First-principles data

DFT-r2SCAN predicts that Cs10Si4Te3 (P1) has a magnetic moment of 0.00 μB per atom.

DFT-r2SCAN gives AgAu2Sc3O6 (C2/m) a magnetic moment of 0.00 μB per atom.

r2SCAN0 gives Ba7Ca8ZnO16 (Pmn21) a magnetic moment of 0.00 μB per atom.

r2SCAN+rVV10 predicts that GdFeIn12Se21 (P1) has a magnetic moment of 0.00 μB per atom.

DFT-r2SCAN predicts that LaPdGa6 (P4/mmm) has a magnetic moment of 0.00 μB per atom.

r2SCAN+rVV10 gives BiGaHf2Ti4O16 (P2) a magnetic moment of 0.00 μB per atom.

HSEsol predicts that Cu2ZnAl3PS5 (P-4) has a magnetic moment of 0.00 μB per atom.

DFT-r2SCAN gives Be4ThO6 (I-42m) a magnetic moment of 0.00 μB per atom.

r2SCAN+rVV10 gives LiCr4Tc(CO)20(C2HNF2)3(CN)F2 (P1) (remark: the magnetic order is undecided) a magnetic moment of 0.07 μB per atom.

DFT-r2SCAN predicts that Li3Cd3Ga2Nb4O8 (P-3m1) has a magnetic moment of 0.00 μB per atom.

r2SCAN+rVV10 predicts that CsSeS3 (P1) has a magnetic moment of 0.00 μB per atom.

DFT-r2SCAN predicts that Y2SiO4S (Pbcm) has a magnetic moment of 0.00 μB per atom.

DFT-r2SCAN gives TcSn15Ge31Si16O (P1) (remark: the magnetic order is undecided) a magnetic moment of 0.05 μB per atom.

DFT-r2SCAN predicts that Ti2TaNbC4 (P2/c) has a magnetic moment of 0.00 μB per atom.

DFT-r2SCAN gives CaHg2O2 (C2/c) a magnetic moment of 0.00 μB per atom.

DFT-PBEsol gives BaPtSi (P213) a magnetic moment of 0.00 μB per atom.